Calculated properties

Q: What does r²SCAN give for CdTe (F-43m) with Br replacing 6.25% of the Te atoms (9.0×10²⁰ cm⁻³) (ordered neutral dopants, r2SCAN+rVV10 lattice parameters of the pristine host, spin-orbit coupling neglected) (remark: the same calculation in HSE06 missed its lab check; the sampled k-points may miss some valleys)?
A: The upward shift of the absorption onset energy (pristine host, same electron density, uniform neutralising background) is 1.258 eV, the electron optical effective mass (undoped host, same electron concentration, jellium background) is 0.367 m0 and the bare free-carrier plasmon energy of the impurity-free host with the same number of added electrons in jellium is 1.84 eV.

Task: estimate the LAK on r2SCAN geometries result for GaSb (F-43m) with Cd replacing 1.56% of the Ga atoms (2.7×10²⁰ cm⁻³) (ordered neutral dopants, r2SCAN+rVV10 lattice parameters of the pristine host, spin-orbit coupling neglected) (remark: the same calculation in HSE06 missed its lab check).
Answer: Burstein–Moss shift ΔE_BM (undoped host, rigid bands, same hole concentration) 0.319 eV, conductivity effective mass of the undoped host with the same number of holes in the rigid-band model 0.310 m0 and unscreened plasmon energy of the undoped host at matched hole density in the rigid-band approximation (RBA) 1.10 eV